First-principles data

## PtAg3 (Pm-3m)
HSE06 results
density of states within about 0.2 eV of the Fermi energy: 0.251 states/eV per atom
mean magnitude of the group velocity on the Fermi surface: 11.34 10⁵ m/s

## Sc2ZrO (P6_3/mmc)
HSE06 results
density of states within about 0.2 eV of the Fermi energy: 0.612 states/eV per atom

## (010)-oriented Sr2Ga2Ge surface (C2/m), thickness t = 4.2 Å
HSE06 results
density of states within about 0.2 eV of the Fermi energy: 0.609 states/eV per atom

## MgW4Ir5 (P4/mmm)
rev-vdW-DF2 results
density of states within about 0.2 eV of the Fermi energy: 0.471 states/eV per atom

## (110)-oriented Y3Au2Zn surface (P4/mmm), thickness t = 12.6 Å
WC results
density of states within about 0.2 eV of the Fermi energy: 0.829 states/eV per atom

## (110)-oriented Ca4ZrPd5 surface (P4/mmm), thickness t = 9.7 Å
PBEsol results
remark: doubtful
density of states within about 0.2 eV of the Fermi energy: 0.534 states/eV per atom

## (100)-oriented Ti4Nb2CN5 surface (C2/m), thickness t = 9.1 Å
HSE06 results
density of states within about 0.2 eV of the Fermi energy: 0.338 states/eV per atom

## Ti8Zn (I4/mmm)
r²SCAN results
density of states within about 0.2 eV of the Fermi energy: 1.132 states/eV per atom

## BaAg5Zn2 (Immm)
PBEsol results
density of states within about 0.2 eV of the Fermi energy: 0.429 states/eV per atom

## (101)-oriented Nb5WMo4 surface (P4/mmm), thickness t = 6.3 Å
PBEsol results
remark: doubtful
density of states within about 0.2 eV of the Fermi energy: 1.010 states/eV per atom

## Ta2WGe3Si3 (C2)
r²SCAN results
density of states within about 0.2 eV of the Fermi energy: 0.243 states/eV per atom

## BaCu2Si (P6_3/mmc)
r²SCAN results
density of states within about 0.2 eV of the Fermi energy: 0.362 states/eV per atom

## Sc2AsSb (R-3m)
r²SCAN results
density of states within about 0.2 eV of the Fermi energy: 0.151 states/eV per atom
mean magnitude of the group velocity on the Fermi surface: 6.665 10⁵ m/s

## (11-20)-oriented Cr3N surface (P6_322), thickness t = 6.9 Å
HSE12s results
density of states within about 0.2 eV of the Fermi energy: 0.403 states/eV per atom

## Pd8Au3 (C2/m), (100) surface, 8.5 Å film
SG4 results
density of states within about 0.2 eV of the Fermi energy: 1.600 states/eV per atom

## BaPtGa3 (I4mm), (100) surface, 11.2 Å film
HSE06 results
density of states within about 0.2 eV of the Fermi energy: 0.512 states/eV per atom

## (11-20)-oriented CePdSb surface (P6_3/mmc), thickness t = 6.8 Å
PBEsol results
density of states within about 0.2 eV of the Fermi energy: 2.943 states/eV per atom
DOS spin polarization near EF: 89.85 %
largest local magnetic moment (spin contribution): 0.970 μB

## FePtCu2 (P4mm)
LDA results
density of states within about 0.2 eV of the Fermi energy: 0.642 states/eV per atom
mean magnitude of the group velocity on the Fermi surface: 4.297 10⁵ m/s
DOS spin polarization near EF: -41.54 %
largest local magnetic moment (spin contribution): 2.541 μB

## (11-20)-oriented Sc4ZnC2Bi surface (P-6m2), thickness t = 5.0 Å
PBEsol results
density of states within about 0.2 eV of the Fermi energy: 0.737 states/eV per atom

## LaRhP (I4_1md)
r²SCAN results
density of states within about 0.2 eV of the Fermi energy: 0.527 states/eV per atom

## Ta8V (I4/mmm)
PBEsol results
density of states within about 0.2 eV of the Fermi energy: 1.366 states/eV per atom
shear modulus (VRH average): 68.01 GPa
Young's modulus E in the Hill approximation: 183.8 GPa
elastic modulus C11: 291.0 GPa
elastic modulus C12: 163.4 GPa
elastic modulus C13: 163.9 GPa

## YNbAsO (P4/nmm)
HISS results
density of states within about 0.2 eV of the Fermi energy: 0.416 states/eV per atom

## Co5Pd3 (R3m)
PBEsol results
density of states within about 0.2 eV of the Fermi energy: 1.053 states/eV per atom
DOS spin polarization near EF: -66.61 %
largest local magnetic moment (spin contribution): 1.944 μB

## (010)-oriented Ir5RhAl6 surface (Cmmm), thickness t = 12.7 Å
HISS results
density of states within about 0.2 eV of the Fermi energy: 0.205 states/eV per atom